Q: What does LAK give for zinc-blende AlP in F-43m?
A: The shear elastic modulus is 57 GPa and the Young's modulus (Y) is 140 GPa.

Q: What does r2SCAN give for Co2MnO5(OH) in Pmn21?
A: The K_0 is 222 GPa.

Task: estimate the r2SCANh result for MnCoAs in F-43m.
Answer: formation energy per atom -0.2 eV atom⁻¹

Task: estimate the G0W0 with spin-orbit coupling result for GaTe2O4F3 in C2/c.
Answer: calculated band-gap energy 6.3 eV

Task: estimate the r2SCAN result for cubic K8Os3Nb5O24 in Pm-3m, no. 221.
Answer: formation energy per atom -2.3 eV atom⁻¹

Q: What does r2SCAN give for CdTiN2 in I41/amd?
A: The formation energy per atom is -0.6 eV atom⁻¹.

Q: What does r2SCAN give for alpha-NbO2 (no spin)?
A: The crystallographic density D_x is 5.88 g/cm^3 and the cohesive energy is 6.83 eV atom⁻¹.
Measurements on NbO2 (tetragonal, I41/a) find a density of 5.9 g/cm³ (theoretical density) and a cohesive energy of 6.9272 eV per atom (0 K).

Q: What does r2SCAN give for triclinic Sr2MoOS3 in P-1, no. 2?
A: The net magnetization is 0.0 μB/atom.

Task: estimate the HSE06 result for orthorhombic Sr2IrO5 in Pna21, no. 33.
Answer: calculated band-gap energy 2.1 eV

Task: estimate the r2SCAN result for trigonal BaCr5Fe3 in P-3m1, no. 164 (remark: the magnetic order is undecided).
Answer: largest local moment 3.16 μB, magnetisation μ_0M 0.32 T and modulus of the electron spin polarization P(E_F) 42 %

Q: What does r2SCAN give for tetragonal FePdPt in P4mm, no. 99 (remark: the magnetic order is undecided)?
A: The net magnetization is 1.3 μB/atom.

Task: estimate the r2SCAN result for orthorhombic Fe3Al2Si4 in Cmcm, no. 63.
Answer: formation energy per atom -0.3 eV atom⁻¹